Relaxed structures from a DFT study of a neutral P atom on N's site in clean AlN(0001)-2×2 with Al adatoms

They can include metastable forms, forms that only their symmetry keeps from distorting, and reference structures, such as a clean host or a free molecule. Many lattices were held, and may come from another functional. Learned potentials proposed many of the starting structures, and made any amorphous part.

A slab (63 Al, 3 B, 9 F, 9 H, 59 N and 1 P atoms), relaxed in r2SCAN+rVV10 with the first 45 atoms held:
144
Lattice="10.7519 0 0 -5.3759 9.3114 0 0 0 27.5" pbc="T T F"
F 0.502 0.077 6
F 2.504 1.078 6
F 7.746 1.948 6
F 5.878 3.181 6
F 7.88 4.182 6
F 2.37 5.052 6
F 0.502 6.285 6
F 2.504 7.286 6
F -3.006 8.156 6
B 1.792 0 6.457
B 7.168 3.104 6.457
B 1.792 6.208 6.457
H 7.168 0 6.987
H -0.896 1.552 6.987
H 4.48 1.552 6.987
H 1.792 3.104 6.987
H -0.896 4.656 6.987
H 4.48 4.656 6.987
H -3.584 6.208 6.987
H -0.896 7.76 6.987
H 4.48 7.76 6.987
N 1.792 0 7.997
N 7.168 0 7.997
N -0.896 1.552 7.997
N 4.48 1.552 7.997
N 1.792 3.104 7.997
N 7.168 3.104 7.997
N -0.896 4.656 7.997
N 4.48 4.656 7.997
N -3.584 6.208 7.997
N 1.792 6.208 7.997
N -0.896 7.76 7.997
N 4.48 7.76 7.997
Al 3.584 0 8.585
Al 8.96 0 8.585
Al 0.896 1.552 8.585
Al 6.272 1.552 8.585
Al -1.792 3.104 8.585
Al 3.584 3.104 8.585
Al 0.896 4.656 8.585
Al 6.272 4.656 8.585
Al -1.792 6.208 8.585
Al 3.584 6.208 8.585
Al -4.48 7.76 8.585
Al 0.896 7.76 8.585
N 8.963 0.001 10.465
N 6.27 1.545 10.474
N 0.889 1.559 10.465
N -1.781 3.104 10.471
N 3.583 3.106 10.467
N 0.891 4.652 10.471
N 6.269 4.665 10.465
N -1.794 6.206 10.464
N 3.589 6.21 10.471
N 6.267 7.75 10.471
N 0.893 7.764 10.465
N -1.785 9.31 10.474
Al 1.783 0.002 11.07
Al -0.893 1.554 11.1
Al 4.481 1.551 11.093
Al 1.782 3.103 11.088
Al 7.171 3.112 11.069
Al -0.895 4.655 11.098
Al 4.486 4.664 11.088
Al 1.791 6.21 11.082
Al 7.165 6.206 11.1
Al -0.89 7.755 11.088
Al 4.481 7.758 11.099
Al 1.793 9.303 11.088
N 1.776 0.004 12.953
N -0.891 1.551 12.984
N 4.479 1.554 12.98
N 1.778 3.101 12.963
N 7.173 3.119 12.952
N -0.897 4.657 12.98
N 4.49 4.667 12.963
N 1.789 6.213 12.975
N 7.166 6.203 12.983
N -0.886 7.748 12.963
N 4.479 7.761 12.98
N 1.798 9.297 12.963
Al 6.303 1.554 13.541
Al 3.569 3.131 13.546
Al -1.809 9.286 13.541
Al 8.958 0.001 13.596
Al 0.901 1.551 13.615
Al 8.957 3.103 13.591
Al 0.898 4.657 13.591
Al 6.271 4.651 13.615
Al -1.792 6.21 13.596
Al 3.583 6.207 13.592
Al -4.478 7.762 13.591
Al 0.895 7.762 13.615
N 6.316 1.553 15.402
N 3.562 3.142 15.406
N -1.814 9.274 15.402
N 8.956 0.007 15.471
N 0.912 1.552 15.529
N 8.956 3.099 15.468
N 6.264 4.642 15.529
N 0.903 4.657 15.468
N -1.795 6.214 15.471
N 3.58 6.202 15.469
N -4.473 7.761 15.469
N 0.888 7.773 15.529
Al 4.48 1.552 15.829
Al 7.175 0.033 16.123
Al 9.843 1.553 16.097
Al 1.815 3.128 16.123
Al 7.176 3.072 16.123
Al 4.448 4.648 16.124
Al -0.896 4.656 16.069
Al -3.578 6.22 16.097
Al 1.799 6.197 16.099
Al -0.928 7.77 16.123
Al 4.48 7.76 16.069
Al -3.56 9.289 16.123
N -0.896 4.657 17.9
N 4.48 7.76 17.9
P 4.48 1.553 18.014
N 9.851 1.554 17.994
N 7.241 3.117 18.038
N 1.745 3.162 18.038
N 4.454 4.726 18.039
N -3.582 6.213 17.995
N 1.795 6.204 17.996
N -0.922 7.692 18.037
N -3.63 9.255 18.038
N 1.864 9.301 18.037
Al 0.899 1.553 18.412
Al 6.271 4.654 18.413
Al 0.895 7.763 18.412
Al -1.723 3.137 18.682
Al 0.833 4.7 18.683
Al -1.799 6.133 18.68
Al 3.577 6.285 18.683
Al 6.209 7.717 18.683
Al 3.653 9.281 18.68
Al 6.544 1.553 18.919
Al 3.448 3.34 18.921
Al -1.928 9.077 18.92
Al -0.899 4.658 20.531
Al 4.479 7.764 20.531
Al 4.481 1.552 20.568

A slab (63 Al, 3 B, 9 F, 9 H, 59 N and 1 P atoms), relaxed in r2SCAN+rVV10 with the first 45 atoms held:
144
Lattice="10.7519 0 0 -5.3759 9.3114 0 0 0 27.5" pbc="T T F"
F 0.502 0.077 6
F 2.504 1.078 6
F 7.746 1.948 6
F 5.878 3.181 6
F 7.88 4.182 6
F 2.37 5.052 6
F 0.502 6.285 6
F 2.504 7.286 6
F -3.006 8.156 6
B 1.792 0 6.457
B 7.168 3.104 6.457
B 1.792 6.208 6.457
H 7.168 0 6.987
H -0.896 1.552 6.987
H 4.48 1.552 6.987
H 1.792 3.104 6.987
H -0.896 4.656 6.987
H 4.48 4.656 6.987
H -3.584 6.208 6.987
H -0.896 7.76 6.987
H 4.48 7.76 6.987
N 1.792 0 7.997
N 7.168 0 7.997
N -0.896 1.552 7.997
N 4.48 1.552 7.997
N 1.792 3.104 7.997
N 7.168 3.104 7.997
N -0.896 4.656 7.997
N 4.48 4.656 7.997
N -3.584 6.208 7.997
N 1.792 6.208 7.997
N -0.896 7.76 7.997
N 4.48 7.76 7.997
Al 3.584 0 8.585
Al 8.96 0 8.585
Al 0.896 1.552 8.585
Al 6.272 1.552 8.585
Al -1.792 3.104 8.585
Al 3.584 3.104 8.585
Al 0.896 4.656 8.585
Al 6.272 4.656 8.585
Al -1.792 6.208 8.585
Al 3.584 6.208 8.585
Al -4.48 7.76 8.585
Al 0.896 7.76 8.585
N 3.593 0.002 10.469
N 6.267 1.546 10.471
N 0.895 1.563 10.468
N -1.783 3.106 10.469
N 3.582 3.106 10.465
N 0.895 4.649 10.471
N 6.263 4.662 10.469
N -1.791 6.207 10.465
N 3.589 6.204 10.47
N 0.894 7.762 10.469
N 6.267 7.753 10.472
N 3.585 9.31 10.465
Al 1.791 0.005 11.069
Al -0.891 1.556 11.087
Al 4.477 1.557 11.095
Al 1.792 3.107 11.104
Al 7.169 3.107 11.071
Al -0.887 4.654 11.095
Al 4.477 4.657 11.1
Al 1.793 6.204 11.083
Al 7.164 6.203 11.089
Al 4.476 7.75 11.093
Al -0.893 7.763 11.088
Al 1.787 9.308 11.089
N 1.791 0.009 12.952
N -0.889 1.554 12.962
N 4.472 1.565 12.974
N 1.796 3.109 12.989
N 7.17 3.11 12.955
N -0.883 4.657 12.974
N 4.473 4.654 12.982
N 1.794 6.202 12.973
N 7.166 6.2 12.966
N 4.47 7.744 12.973
N -0.893 7.764 12.965
N 1.788 9.305 12.967
Al 3.58 0.005 13.573
Al 8.964 0.002 13.558
Al 0.9 1.557 13.595
Al 6.272 1.558 13.56
Al -1.789 3.105 13.573
Al 3.581 3.113 13.624
Al 6.262 4.649 13.59
Al 0.906 4.66 13.62
Al -1.788 6.209 13.565
Al 3.573 6.192 13.619
Al 0.898 7.747 13.591
Al -4.479 7.766 13.553
N 3.582 0.008 15.45
N 8.97 0.005 15.422
N 6.277 1.556 15.43
N -1.785 3.106 15.45
N -1.791 6.214 15.433
N -4.481 7.771 15.419
N 0.9 1.558 15.482
N 3.583 3.118 15.518
N 6.258 4.647 15.479
N 0.909 4.663 15.516
N 3.569 6.182 15.522
N 0.896 7.743 15.479
Al 7.179 0.003 16.011
Al -3.588 6.219 16.011
Al 4.481 7.761 16.024
Al -0.897 1.552 16.074
Al 4.491 1.553 16.072
Al 7.178 3.094 16.059
Al -0.9 4.665 16.072
Al -0.909 7.764 16.058
Al -3.584 9.31 16.074
Al 1.788 3.097 16.154
Al 4.49 4.647 16.189
Al 1.78 6.212 16.189
N 7.192 0.009 17.868
N 4.562 1.518 17.918
N 9.775 1.517 17.95
N 7.2 3.084 17.946
N -0.965 4.709 17.917
N -3.59 6.233 17.868
N -0.929 7.778 17.945
N 4.48 7.759 17.867
N -3.574 9.223 17.95
N 4.592 4.693 18.141
N 1.768 6.323 18.141
Al 6.264 7.696 18.537
Al 3.533 9.273 18.535
Al 3.574 0.03 18.579
Al 6.351 1.519 18.572
Al -1.76 3.111 18.58
P 1.766 3.059 18.58
Al 6.45 4.679 18.573
Al -1.859 6.26 18.57
Al 0.827 7.925 18.573
Al 3.623 6.275 18.676
Al 0.623 1.078 18.851
Al 4.014 3.038 18.939
Al 0.624 4.995 18.94
Al 4.627 8.016 20.414
Al 4.824 1.12 20.516
Al -1.442 4.74 20.515

A slab (63 Al, 3 B, 9 F, 9 H, 59 N and 1 P atoms), relaxed in r2SCAN+rVV10 with the first 45 atoms held:
144
Lattice="10.7519 0 0 -5.3759 9.3114 0 0 0 27.5" pbc="T T F"
F 0.502 0.077 6
F 2.504 1.078 6
F 7.746 1.948 6
F 5.878 3.181 6
F 7.88 4.182 6
F 2.37 5.052 6
F 0.502 6.285 6
F 2.504 7.286 6
F -3.006 8.156 6
B 1.792 0 6.457
B 7.168 3.104 6.457
B 1.792 6.208 6.457
H 7.168 0 6.987
H -0.896 1.552 6.987
H 4.48 1.552 6.987
H 1.792 3.104 6.987
H -0.896 4.656 6.987
H 4.48 4.656 6.987
H -3.584 6.208 6.987
H -0.896 7.76 6.987
H 4.48 7.76 6.987
N 1.792 0 7.997
N 7.168 0 7.997
N -0.896 1.552 7.997
N 4.48 1.552 7.997
N 1.792 3.104 7.997
N 7.168 3.104 7.997
N -0.896 4.656 7.997
N 4.48 4.656 7.997
N -3.584 6.208 7.997
N 1.792 6.208 7.997
N -0.896 7.76 7.997
N 4.48 7.76 7.997
Al 3.584 0 8.585
Al 8.96 0 8.585
Al 0.896 1.552 8.585
Al 6.272 1.552 8.585
Al -1.792 3.104 8.585
Al 3.584 3.104 8.585
Al 0.896 4.656 8.585
Al 6.272 4.656 8.585
Al -1.792 6.208 8.585
Al 3.584 6.208 8.585
Al -4.48 7.76 8.585
Al 0.896 7.76 8.585
N 8.96 0 10.47
N 0.884 1.548 10.461
N 6.282 1.543 10.465
N -1.786 3.104 10.477
N 3.584 3.104 10.476
N 0.884 4.66 10.464
N 6.281 4.664 10.461
N -1.792 6.208 10.469
N 3.586 6.22 10.464
N 0.893 7.764 10.475
N 6.269 7.754 10.478
N -1.789 9.299 10.465
Al 1.791 0.003 11.088
Al 4.497 1.523 11.06
Al -0.898 1.553 11.104
Al 1.756 3.103 11.059
Al 7.166 3.106 11.087
Al -0.899 4.655 11.104
Al 4.499 4.686 11.059
Al -3.584 6.21 11.104
Al 1.792 6.208 11.09
Al -0.891 7.756 11.104
Al 4.483 7.762 11.105
Al 1.792 9.305 11.104
N 4.501 1.515 12.92
N 1.744 3.101 12.916
N 4.506 4.696 12.917
N 1.797 0.016 12.986
N 9.852 1.553 12.987
N 7.152 3.107 12.986
N -0.904 4.654 12.988
N -3.583 6.212 12.987
N 1.798 6.198 12.99
N -0.884 7.751 12.987
N 4.486 7.766 12.989
N 1.793 9.297 12.988
Al 3.581 3.109 13.323
Al 8.959 0.002 13.6
Al 6.272 1.542 13.603
Al 0.891 1.562 13.624
Al 8.946 3.101 13.603
Al 0.893 4.647 13.61
Al 6.266 4.665 13.624
Al -1.793 6.209 13.6
Al 3.594 6.206 13.61
Al 0.904 7.746 13.626
Al -4.47 7.77 13.604
Al -1.783 9.307 13.603
N 8.96 0.006 15.477
N 0.822 1.529 15.537
N 6.341 1.494 15.49
P 3.577 3.116 15.525
N 8.93 3.097 15.488
N 0.825 4.681 15.5
N 6.329 4.708 15.537
N -1.797 6.211 15.476
N 3.598 6.282 15.5
N 0.911 7.733 15.54
N -4.459 7.782 15.488
N -1.776 9.223 15.49
Al 1.815 0.009 16.13
Al 9.791 1.544 16.126
Al 7.149 3.089 16.13
Al -0.954 4.664 16.094
Al 1.816 6.168 16.143
Al -3.544 6.26 16.126
Al -0.893 7.703 16.128
Al 4.502 7.814 16.094
Al 1.84 9.281 16.128
Al 4.618 1.313 16.203
Al 1.52 3.12 16.271
Al 4.602 4.899 16.271
N -0.905 4.648 17.934
N 4.492 7.764 17.934
N 4.516 1.49 18.017
N 9.826 1.549 18.028
N 7.169 3.077 18.036
N -3.565 6.232 18.028
N -0.897 7.737 18.035
N -3.561 9.298 18.036
N 1.812 9.301 18.035
N 1.814 6.17 18.068
N 1.73 3.091 18.163
N 4.523 4.704 18.163
Al 0.905 7.745 18.488
Al 0.86 1.494 18.576
Al 6.341 4.658 18.577
Al -1.785 3.121 18.687
Al 3.607 3.064 18.66
Al -1.779 6.179 18.704
Al 6.254 7.763 18.687
Al 3.603 9.287 18.703
Al 6.28 1.528 18.753
Al 0.83 4.666 18.77
Al 3.609 6.27 18.77
Al -1.776 9.293 18.754
Al 4.486 1.543 20.537
Al -0.991 4.654 20.543
Al 4.53 7.842 20.544

A slab (63 Al, 3 B, 9 F, 9 H, 59 N and 1 P atoms), relaxed in r2SCAN+rVV10 with the first 45 atoms held:
144
Lattice="10.7519 0 0 -5.3759 9.3114 0 0 0 27.5" pbc="T T F"
F 0.502 0.077 6
F 2.504 1.078 6
F 7.746 1.948 6
F 5.878 3.181 6
F 7.88 4.182 6
F 2.37 5.052 6
F 0.502 6.285 6
F 2.504 7.286 6
F -3.006 8.156 6
B 1.792 0 6.457
B 7.168 3.104 6.457
B 1.792 6.208 6.457
H 7.168 0 6.987
H -0.896 1.552 6.987
H 4.48 1.552 6.987
H 1.792 3.104 6.987
H -0.896 4.656 6.987
H 4.48 4.656 6.987
H -3.584 6.208 6.987
H -0.896 7.76 6.987
H 4.48 7.76 6.987
N 1.792 0 7.997
N 7.168 0 7.997
N -0.896 1.552 7.997
N 4.48 1.552 7.997
N 1.792 3.104 7.997
N 7.168 3.104 7.997
N -0.896 4.656 7.997
N 4.48 4.656 7.997
N -3.584 6.208 7.997
N 1.792 6.208 7.997
N -0.896 7.76 7.997
N 4.48 7.76 7.997
Al 3.584 0 8.585
Al 8.96 0 8.585
Al 0.896 1.552 8.585
Al 6.272 1.552 8.585
Al -1.792 3.104 8.585
Al 3.584 3.104 8.585
Al 0.896 4.656 8.585
Al 6.272 4.656 8.585
Al -1.792 6.208 8.585
Al 3.584 6.208 8.585
Al -4.48 7.76 8.585
Al 0.896 7.76 8.585
N 6.266 1.545 10.476
N 0.892 1.559 10.481
N -1.791 3.113 10.465
N 3.595 3.106 10.459
N 0.888 4.66 10.465
N 6.268 4.662 10.472
N -1.791 6.206 10.469
N 3.592 6.21 10.475
N 6.264 7.742 10.464
N 0.892 7.766 10.471
N -1.773 9.31 10.465
N 3.577 9.303 10.459
Al -3.57 9.288 11.04
Al 4.48 1.551 11.106
Al 9.828 1.554 11.063
Al 1.804 3.129 11.063
Al 7.162 3.106 11.084
Al -0.894 4.654 11.106
Al 4.485 4.662 11.101
Al 1.794 6.214 11.084
Al 7.168 6.202 11.101
Al -0.891 7.757 11.101
Al 4.482 7.759 11.106
Al 1.784 9.31 11.101
N 9.819 1.551 12.927
N 1.812 3.135 12.927
N -3.565 9.28 12.914
N 7.159 0 12.982
N 4.466 1.553 12.995
N 7.158 3.104 12.972
N -0.89 4.646 12.995
N 4.485 4.664 12.982
N -3.577 6.199 12.982
N 1.797 6.217 12.973
N -0.891 7.75 12.982
N 4.486 7.772 12.995
Al 0.898 1.55 13.342
Al 8.948 0.009 13.609
Al 6.266 1.554 13.604
Al 3.582 3.119 13.61
Al 8.947 3.095 13.604
Al 0.911 4.663 13.605
Al 6.273 4.654 13.608
Al -1.788 6.202 13.609
Al 3.586 6.215 13.604
Al -4.465 7.756 13.604
Al 0.897 7.758 13.608
Al -1.797 9.297 13.604
N 6.256 1.553 15.488
N 8.879 3.125 15.488
N 3.642 3.164 15.491
N 0.92 4.737 15.488
N 6.273 4.656 15.506
N -1.783 6.194 15.49
N 3.592 6.223 15.488
N 6.296 7.68 15.487
N 0.897 7.76 15.506
N -1.734 9.252 15.487
N 3.504 9.292 15.49
P 0.897 1.552 15.589
Al 4.458 1.552 16.102
Al 7.117 3.107 16.128
Al -0.884 4.637 16.102
Al 4.508 4.7 16.127
Al 7.191 6.163 16.127
Al 1.816 6.253 16.128
Al -0.868 7.717 16.127
Al 4.492 7.779 16.102
Al 1.742 9.31 16.127
Al 9.538 1.553 16.256
Al 1.951 3.38 16.256
Al -3.424 9.036 16.257
N 4.467 1.552 17.938
N -0.888 4.644 17.938
N 4.488 7.772 17.938
N 7.168 0.007 18.028
N 7.168 3.099 18.029
N 4.476 4.661 18.028
N -3.578 6.211 18.028
N 1.798 6.206 18.029
N -0.9 7.756 18.028
N 9.768 1.552 18.135
N 1.838 3.182 18.136
N -3.539 9.234 18.136
Al 0.897 1.552 18.188
Al 6.273 4.657 18.524
Al 0.897 7.76 18.526
Al 6.248 1.552 18.694
Al -1.778 6.186 18.693
Al 3.598 6.231 18.695
Al 3.639 0.019 18.76
Al 3.639 3.086 18.758
Al -1.802 3.16 18.759
Al 0.854 4.694 18.759
Al 6.229 7.723 18.759
Al 3.574 9.256 18.759
Al -0.936 4.724 20.55
Al 4.561 1.552 20.55
Al 4.441 7.692 20.552

A slab (63 Al, 3 B, 9 F, 9 H, 59 N and 1 P atoms), relaxed in r2SCAN+rVV10 with the first 45 atoms held:
144
Lattice="10.7519 0 0 -5.3759 9.3114 0 0 0 27.5" pbc="T T F"
F 0.502 0.077 6
F 2.504 1.078 6
F 7.746 1.948 6
F 5.878 3.181 6
F 7.88 4.182 6
F 2.37 5.052 6
F 0.502 6.285 6
F 2.504 7.286 6
F -3.006 8.156 6
B 1.792 0 6.457
B 7.168 3.104 6.457
B 1.792 6.208 6.457
H 7.168 0 6.987
H -0.896 1.552 6.987
H 4.48 1.552 6.987
H 1.792 3.104 6.987
H -0.896 4.656 6.987
H 4.48 4.656 6.987
H -3.584 6.208 6.987
H -0.896 7.76 6.987
H 4.48 7.76 6.987
N 1.792 0 7.997
N 7.168 0 7.997
N -0.896 1.552 7.997
N 4.48 1.552 7.997
N 1.792 3.104 7.997
N 7.168 3.104 7.997
N -0.896 4.656 7.997
N 4.48 4.656 7.997
N -3.584 6.208 7.997
N 1.792 6.208 7.997
N -0.896 7.76 7.997
N 4.48 7.76 7.997
Al 3.584 0 8.585
Al 8.96 0 8.585
Al 0.896 1.552 8.585
Al 6.272 1.552 8.585
Al -1.792 3.104 8.585
Al 3.584 3.104 8.585
Al 0.896 4.656 8.585
Al 6.272 4.656 8.585
Al -1.792 6.208 8.585
Al 3.584 6.208 8.585
Al -4.48 7.76 8.585
Al 0.896 7.76 8.585
N 6.306 1.544 10.437
N 3.566 3.135 10.431
N -1.802 9.278 10.437
N 8.969 0.002 10.473
N 0.904 1.558 10.487
N -1.776 3.101 10.479
N 0.891 4.657 10.479
N 6.263 4.652 10.487
N -1.798 6.201 10.472
N 3.585 6.213 10.479
N 6.267 7.744 10.48
N 0.887 7.775 10.487
Al 4.482 1.55 10.877
Al 7.176 0.001 11.116
Al -0.884 1.553 11.113
Al 1.788 3.112 11.116
Al 7.178 3.101 11.097
Al -0.895 4.654 11.103
Al 4.475 4.664 11.116
Al 1.787 6.217 11.094
Al 7.161 6.198 11.113
Al -0.901 7.753 11.116
Al 4.481 7.758 11.103
Al -3.586 9.302 11.098
N -0.87 1.551 13.005
N 7.246 3.136 12.998
N 1.726 3.156 13.008
N -0.896 4.657 12.989
N 4.469 4.739 13.008
N 1.78 6.231 12.996
N 7.156 6.185 13.005
N -0.907 7.675 13.007
N 4.48 7.761 12.989
N -3.65 9.26 12.998
N 1.871 9.279 13.007
P 4.479 1.555 13.057
Al 0.919 1.551 13.641
Al -1.738 3.114 13.62
Al 6.263 4.636 13.641
Al 0.861 4.701 13.62
Al -1.812 6.155 13.625
Al 3.563 6.261 13.62
Al 6.237 7.718 13.621
Al 0.886 7.777 13.641
Al 3.64 9.302 13.625
Al 6.557 1.554 13.728
Al 3.441 3.352 13.733
Al -1.935 9.066 13.729
N 8.973 0.005 15.509
N -1.779 3.1 15.507
N 0.893 4.67 15.507
N -1.802 6.199 15.509
N 3.574 6.218 15.507
N 6.27 7.747 15.507
N 0.906 1.552 15.555
N 6.348 1.553 15.58
N 3.546 3.171 15.583
N 6.268 4.648 15.555
N 0.892 7.767 15.555
N -1.83 9.246 15.58
Al 4.48 1.552 16.051
Al 9.847 1.553 16.149
Al -0.896 4.656 16.125
Al -3.579 6.216 16.149
Al 1.797 6.2 16.15
Al 4.481 7.76 16.126
Al 1.772 3.13 16.181
Al 7.2 3.108 16.181
Al 4.468 4.687 16.181
Al -0.908 7.73 16.181
Al -3.603 9.286 16.181
Al 1.824 9.308 16.18
N 4.481 1.553 17.906
N -0.896 4.656 17.957
N 4.48 7.76 17.957
N 7.184 0.001 18.076
N 9.84 1.553 18.053
N 1.785 3.118 18.076
N 7.184 3.104 18.076
N 4.473 4.67 18.076
N -3.576 6.223 18.054
N 1.8 6.193 18.055
N -0.904 7.747 18.077
N -3.591 9.298 18.077
Al 0.889 1.553 18.532
Al 6.277 4.662 18.533
Al 0.9 7.754 18.534
Al 3.604 0.035 18.696
Al 6.233 1.552 18.695
Al -1.77 3.13 18.731
Al 3.604 3.07 18.692
Al 0.862 4.662 18.733
Al -1.78 6.176 18.732
Al 3.596 6.241 18.733
Al 6.239 7.754 18.732
Al 3.606 9.286 18.731
Al 4.481 1.555 20.521
Al -0.898 4.655 20.552
Al 4.48 7.762 20.553

A slab (63 Al, 3 B, 9 F, 9 H, 59 N and 1 P atoms), relaxed in r2SCAN+rVV10 with the first 45 atoms held:
144
Lattice="10.7519 0 0 -5.3759 9.3114 0 0 0 27.5" pbc="T T F"
F 0.502 0.077 6
F 2.504 1.078 6
F 7.746 1.948 6
F 5.878 3.181 6
F 7.88 4.182 6
F 2.37 5.052 6
F 0.502 6.285 6
F 2.504 7.286 6
F -3.006 8.156 6
B 1.792 0 6.457
B 7.168 3.104 6.457
B 1.792 6.208 6.457
H 7.168 0 6.987
H -0.896 1.552 6.987
H 4.48 1.552 6.987
H 1.792 3.104 6.987
H -0.896 4.656 6.987
H 4.48 4.656 6.987
H -3.584 6.208 6.987
H -0.896 7.76 6.987
H 4.48 7.76 6.987
N 1.792 0 7.997
N 7.168 0 7.997
N -0.896 1.552 7.997
N 4.48 1.552 7.997
N 1.792 3.104 7.997
N 7.168 3.104 7.997
N -0.896 4.656 7.997
N 4.48 4.656 7.997
N -3.584 6.208 7.997
N 1.792 6.208 7.997
N -0.896 7.76 7.997
N 4.48 7.76 7.997
Al 3.584 0 8.585
Al 8.96 0 8.585
Al 0.896 1.552 8.585
Al 6.272 1.552 8.585
Al -1.792 3.104 8.585
Al 3.584 3.104 8.585
Al 0.896 4.656 8.585
Al 6.272 4.656 8.585
Al -1.792 6.208 8.585
Al 3.584 6.208 8.585
Al -4.48 7.76 8.585
Al 0.896 7.76 8.585
N 0.871 1.526 10.434
N 3.619 3.105 10.431
N 0.873 4.681 10.437
N 3.583 0.01 10.491
N 6.275 1.548 10.479
N -1.774 3.103 10.491
N 6.276 4.66 10.476
N -1.795 6.216 10.472
N 3.584 6.198 10.49
N 6.261 7.747 10.48
N 0.884 7.772 10.476
N 3.581 9.303 10.473
Al 1.788 3.102 10.875
Al 9.856 1.543 11.118
Al 4.49 1.555 11.117
Al 7.175 3.106 11.094
Al -0.898 4.665 11.116
Al 4.492 4.655 11.116
Al 1.782 6.218 11.097
Al 7.165 6.206 11.103
Al -0.899 7.769 11.113
Al 4.475 7.75 11.114
Al -3.596 9.307 11.1
Al 1.788 9.31 11.103
N 4.558 1.525 13.008
N 9.794 1.495 13.011
N 7.187 3.108 12.996
N -0.962 4.712 13.008
N 4.562 4.685 13.007
N 7.167 6.204 12.988
N 1.774 6.296 12.997
N 4.467 7.742 13.007
N -0.905 7.778 13.005
N -3.604 9.232 13.001
N 1.789 9.309 12.988
P 1.786 3.092 13.056
Al 3.569 0.017 13.622
Al 6.331 1.543 13.621
Al -1.775 3.102 13.622
Al 6.329 4.667 13.639
Al 3.569 6.187 13.624
Al -1.832 6.253 13.626
Al 6.256 7.705 13.62
Al 0.878 7.814 13.639
Al 3.541 9.27 13.625
Al 3.86 3.108 13.73
Al 0.761 4.899 13.724
Al 0.753 1.304 13.763
N 3.575 0.003 15.51
N 6.293 1.552 15.508
N -1.789 3.1 15.51
N -1.806 6.227 15.51
N 3.574 6.195 15.512
N 6.271 7.746 15.507
N 0.89 7.775 15.55
N 3.57 9.305 15.509
N 0.862 1.495 15.642
N 3.647 3.112 15.58
N 0.869 4.716 15.576
N 6.286 4.659 15.55
Al 4.502 1.535 16.147
Al 1.802 3.125 16.084
Al -0.924 4.667 16.147
Al -0.914 7.766 16.15
Al 4.475 7.754 16.12
Al 7.173 0.014 16.159
Al 9.802 1.544 16.182
Al 7.18 3.093 16.151
Al 4.485 4.676 16.181
Al -3.578 6.222 16.16
Al 1.803 6.223 16.182
Al -3.567 9.262 16.183
N 4.487 1.538 17.972
N 1.801 3.123 18.012
N -0.915 4.657 17.971
N 4.479 7.761 17.953
N 7.174 0.013 18.06
N 9.821 1.554 18.078
N 7.173 3.092 18.054
N 4.474 4.666 18.077
N -3.58 6.223 18.061
N 1.801 6.209 18.077
N -0.912 7.76 18.052
N -3.569 9.284 18.078
Al 0.896 1.557 18.434
Al 6.279 4.656 18.529
Al 0.889 7.767 18.53
Al 3.604 0.019 18.746
Al 6.247 1.554 18.734
Al -1.789 3.132 18.745
Al 3.594 3.076 18.697
Al 0.863 4.652 18.699
Al -1.782 6.19 18.733
Al 3.6 6.24 18.743
Al 6.234 7.755 18.739
Al 3.595 9.279 18.737
Al 4.48 1.568 20.542
Al -0.887 4.666 20.542
Al 4.475 7.757 20.557
